First-principles data

According to PET-OMat-S (machine-learned potential), Ge1 Ni2 Si1 (Pmm2, #25) has a volume of 12.4 Å³/atom. According to MACE-MPA-0 (machine-learned potential), As1 Fe4 P1 (P4mm, #99) (remark: not the ground state) has an elastic constant C44 of 20.14 GPa and a Poisson's ratio (Hill average) of 0.384.